RbMoCl6 [C2/c] by r²SCAN+U+rVV10 => average spin moment m_s per Mo site including the moments it induces 1 Bohr magnetons
ScVCl6 [C2/c] by r²SCAN+U+rVV10 => average spin moment m_s per V site including the moments it induces 2 Bohr magnetons
LaMoO4 [C2/c] by r²SCAN+U => average spin moment m_s per Mo site including the moments it induces 1 Bohr magnetons
CaMg14NiO16 [Pmmm] by r2SCAN => average spin moment m_s per Ni site including the moments it induces 1.93 Bohr magnetons
NaMnCrF6 [P321] by r²SCAN+U => average spin moment m_s per Mn site including the moments it induces 5 Bohr magnetons
Hf3Mn2Cu [P4/mmm] by r2SCAN => average spin moment m_s per Mn site including the moments it induces 2.26 Bohr magnetons